DFT results

pristine (111) facet of Cu, ordered monolayer of the phosphonic acid C6H7O3P (R-PO(OH)2 → RPO3* + H2, R = phenyl); r2SCAN+rVV10 on rev-vdW-DF2 geometries (remark: not checked against measurements; a small difference, which magnifies errors; at one density or more, includes a rearrangement of the surface; at one density or more, without spin, though the layer may be magnetic); grafting energy per additional molecule between grafting densities of 4.55 and 5.21 nm⁻² (negative = favourable): 5.8 eV
clean TiO2 anatase (101), ordered monolayer of the phosphonic acid C2H7O3P (R-PO(OH)2 → RPO3H* + H*, R = ethyl, H* on a surface anion); r2SCAN+rVV10 on rev-vdW-DF2 geometries (remark: not checked against measurements; a small difference, which magnifies errors; at one density or more, protons moved, so the layer isn't quite the equation's product); grafting energy per additional molecule between grafting densities of 3.45 and 5.17 nm⁻² (negative = favourable): -1.5 eV
clean (110) surface of molybdenum, inhibitor layer of thiophene (bound by thiophene → C4H4S*), 1.54 nm² cell; optB88-vdW//r2SCAN+rVV10 (remark: r2SCAN+rVV10 missed its lab check on layers' densities and losses; a denser layer of further products may form); incremental reaction energy per molecule from 2 to 2.6 molecules per nm²: -3.83 eV
amorphous Al2O3 with 7.2 OH per nm², inhibitor layer of iodoethane (bound by EtI + H* → C2H5* + HI), 1.11 nm² cell; r2SCAN+rVV10 (remark: this method missed its lab check on layers' densities and losses; one patch of a glass that a learned potential made; the slab has a lower form); incremental reaction energy per molecule from 0 to 0.9 molecules per nm²: 0.25 eV; incremental reaction energy per molecule from 0.9 to 1.8 molecules per nm²: 0.35 eV; incremental reaction energy per molecule from 1.8 to 2.7 molecules per nm²: 0.29 eV; incremental reaction energy per molecule from 2.7 to 3.6 molecules per nm²: 0.33 eV
bare (-111)-oriented monoclinic ZrO2 surface, ordered monolayer of the phosphonic acid C12H27O3P (R-PO(OH)2 → RPO3H* + H*, R = dodecyl, H* on a surface anion); optB88-vdW on rev-vdW-DF2 geometries (remark: not checked against measurements; a small difference, which magnifies errors; at one density or more, a proton has passed between the heads, so the equation gives their average form; at one density or more, protons moved, so the layer isn't quite the equation's product); grafting energy per additional molecule between grafting densities of 2.25 and 4.51 nm⁻² (negative = favourable): -3.2 eV
bare wurtzite ZnO(10-10), ordered monolayer of the phosphonic acid C12H27O3P (R-PO(OH)2 → RPO3H* + H*, R = dodecyl, H* on a surface anion); rev-vdW-DF2 (remark: not checked against measurements; a small difference, which magnifies errors; at one density or more, protons moved, so the layer isn't quite the equation's product); grafting energy per additional molecule between grafting densities of 2.39 and 2.98 nm⁻² (negative = favourable): -3.5 eV
α-quartz SiO2(0001) with 9.7 geminal silanols per nm², ordered monolayer of the silanetriol C11H26O4Si (O-H* + R-Si(OH)3 → O-Si(OH)2R* + H2O, R = 11-hydroxyundecyl); BEEF-vdW on rev-vdW-DF2 geometries (remark: not checked against measurements; the silanes aren't cross-linked; a small difference, which magnifies errors; at one density or more, includes a rearrangement of the surface); grafting energy per additional molecule between grafting densities of 3.25 and 4.87 nm⁻² (negative = favourable): -0.1 eV
clean (110) surface of tungsten, inhibitor layer of (dimethylamino)dimethyl(octyl)silane (bound by SiMe2(nOct)(NMe2) → SiC11H26N* + CH3*), 1.48 nm² cell; optB88-vdW//r2SCAN+rVV10 (remark: r2SCAN+rVV10 missed its lab check on layers' densities and losses; this form may be reached only by further steps); incremental reaction energy per molecule from 0 to 0.7 molecules per nm²: -3.07 eV; incremental reaction energy per molecule from 0.7 to 1.3 molecules per nm²: -2.58 eV; incremental reaction energy per molecule from 1.3 to 2 molecules per nm²: -1.15 eV
H-passivated Si(111) surface with one H per top-layer Si, ordered monolayer of the alkene C4H8 (Si-H* + R-CH=CH2 → Si-CH2CH2R*, R = ethyl); BEEF-vdW on rev-vdW-DF2 geometries (remark: not checked against measurements; a small difference, which magnifies errors); grafting energy per additional molecule between grafting densities of 3.13 and 3.91 nm⁻² (negative = favourable): -1.2 eV; grafting energy per additional molecule between grafting densities of 3.91 and 5.21 nm⁻² (negative = favourable): 0.2 eV
clean (0001) surface of ruthenium, inhibitor layer of 1-hexene (bound by BuCHCH2 → C6H11* + ½ H2), 1.57 nm² cell; RPBE//r2SCAN+rVV10 (remark: r2SCAN+rVV10 missed its lab check on layers' densities and losses); incremental reaction energy per molecule from 0 to 0.6 molecules per nm²: 0.03 eV; incremental reaction energy per molecule from 0.6 to 1.3 molecules per nm²: 0.13 eV; incremental reaction energy per molecule from 1.3 to 1.9 molecules per nm²: 0.14 eV; incremental reaction energy per molecule from 1.9 to 2.5 molecules per nm²: 0.29 eV; incremental reaction energy per molecule from 2.5 to 3.2 molecules per nm²: 0.29 eV; incremental reaction energy per molecule from 3.2 to 3.8 molecules per nm²: 0.85 eV
bare (001)-oriented monoclinic HfO2 surface, ordered monolayer of the amine C6H7N (R-NH2 → RNH2*, R = phenyl); r2SCAN+rVV10 on rev-vdW-DF2 geometries (remark: not checked against measurements; a small difference, which magnifies errors; at one density or more, includes a rearrangement of the surface); grafting energy per additional molecule between grafting densities of 2.53 and 3.79 nm⁻² (negative = favourable): -1.5 eV
pristine (111) facet of Pt, ordered monolayer of the thiol C6H6S (R-SH → RS* + ½ H2, R = phenyl); optB88-vdW on rev-vdW-DF2 geometries (remark: not checked against measurements; a small difference, which magnifies errors); grafting energy per additional molecule between grafting densities of 3.75 and 4.28 nm⁻² (negative = favourable): -0.6 eV; grafting energy per additional molecule between grafting densities of 4.28 and 5.00 nm⁻² (negative = favourable): -0.9 eV
pristine (0001) facet of Co, ordered monolayer of the carboxylic acid C12H24O2 (R-COOH → RCOO* + ½ H2, R = undecyl); rev-vdW-DF2 (remark: not checked against measurements; a small difference, which magnifies errors); grafting energy per additional molecule between grafting densities of 3.81 and 4.76 nm⁻² (negative = favourable): -2.0 eV; grafting energy per additional molecule between grafting densities of 4.76 and 5.44 nm⁻² (negative = favourable): -1.4 eV
bare (001)-oriented monoclinic WO3 surface, ordered monolayer of the thiol C6H5F9S (R-SH → RS* + H*, R = 1H,1H,2H,2H-perfluorohexyl, H* on a surface anion); optB88-vdW on rev-vdW-DF2 geometries (remark: not checked against measurements; a small difference, which magnifies errors; at one density or more, protons moved, so the layer isn't quite the equation's product); grafting energy per additional molecule between grafting densities of 1.84 and 3.69 nm⁻² (negative = favourable): -1.8 eV
NH2/NH-terminated amorphous Si3N4 (4.3 NH2/nm², 4.3 NH/nm²), inhibitor layer of chlorotrimethylsilane (bound by SiMe3Cl + H* → SiC3H9* + HCl), 1.16 nm² cell; r2SCAN+rVV10 (remark: this method missed its lab check on layers' densities and losses; one patch of a glass that a learned potential made; the slab has a lower form; this layer may not form); incremental reaction energy per molecule from 0 to 0.9 molecules per nm²: 0.16 eV; incremental reaction energy per molecule from 0.9 to 1.7 molecules per nm²: 0.16 eV
pristine (110) facet of Ta, ordered monolayer of the phosphonic acid C12H27O3P (R-PO(OH)2 → RPO3* + H2, R = dodecyl); rev-vdW-DF2 (remark: not checked against measurements; a small difference, which magnifies errors); grafting energy per additional molecule between grafting densities of 3.72 and 4.35 nm⁻² (negative = favourable): -3.5 eV; grafting energy per additional molecule between grafting densities of 4.35 and 5.21 nm⁻² (negative = favourable): -3.2 eV
bare TiN(100), inhibitor layer of 1-octanethiol (bound by OctSH → C8H17S* + ½ H2), 1.78 nm² cell; RPBE//r2SCAN+rVV10 (remark: r2SCAN+rVV10 missed its lab check on layers' densities and losses; the layer may not be full); incremental reaction energy per molecule from 5 to 5.6 molecules per nm²: 2.26 eV
pristine (111) facet of Ag, ordered monolayer of the thiol C6H5F9S (R-SH → RS* + ½ H2, R = 1H,1H,2H,2H-perfluorohexyl); optB88-vdW on rev-vdW-DF2 geometries (remark: not checked against measurements; without the metal adatoms that real thiolates bind; a small difference, which magnifies errors); grafting energy per additional molecule between grafting densities of 2.32 and 2.78 nm⁻² (negative = favourable): -1.3 eV; grafting energy per additional molecule between grafting densities of 2.78 and 3.47 nm⁻² (negative = favourable): -1.5 eV
amorphous MoO3 with 4.1 OH per nm² (a model of molybdenum's native oxide), inhibitor layer of ethanol (bound by EtOH + OH* → C2H5O* + H2O), 1.46 nm² cell; optB88-vdW//r2SCAN+rVV10 (remark: r2SCAN+rVV10 missed its lab check on layers' densities and losses; one patch of a glass that a learned potential made); incremental reaction energy per molecule from 0 to 0.7 molecules per nm²: -0.41 eV; incremental reaction energy per molecule from 0.7 to 1.4 molecules per nm²: -0.23 eV; incremental reaction energy per molecule from 1.4 to 2 molecules per nm²: -0.13 eV; incremental reaction energy per molecule from 2 to 2.7 molecules per nm²: -0.11 eV; incremental reaction energy per molecule from 2.7 to 3.4 molecules per nm²: -0.16 eV; incremental reaction energy per molecule from 3.4 to 4.1 molecules per nm²: 0.28 eV
wz-CoO(0001) with 5.7 bridging OH nm⁻², as a model of the native oxide on cobalt, inhibitor layer of (dimethylamino)trimethylsilane (bound by SiMe3(NMe2) + H* → SiC3H9* + C2H7N), 1.40 nm² cell; HSE06-D3(BJ)//r2SCAN+rVV10 (remark: r2SCAN+rVV10 missed its lab check on layers' densities and losses; this layer may not form); incremental reaction energy per molecule from 0 to 0.7 molecules per nm²: -0.98 eV; incremental reaction energy per molecule from 0.7 to 1.4 molecules per nm²: -0.98 eV; incremental reaction energy per molecule from 1.4 to 2.1 molecules per nm²: -1.20 eV; incremental reaction energy per molecule from 2.1 to 2.8 molecules per nm²: -1.32 eV; incremental reaction energy per molecule from 2.8 to 3.6 molecules per nm²: 0.96 eV
Cu2O(100) with 5.6 bridging OH per nm² (a model of copper's native oxide), inhibitor layer of ethanol (bound by EtOH + OH* → C2H5O* + H2O), 1.43 nm² cell; HSE06-D3(BJ)//r2SCAN+rVV10 (remark: r2SCAN+rVV10 missed its lab check on layers' densities and losses); incremental reaction energy per molecule from 4.2 to 4.9 molecules per nm²: -0.15 eV; incremental reaction energy per molecule from 4.9 to 5.6 molecules per nm²: -0.17 eV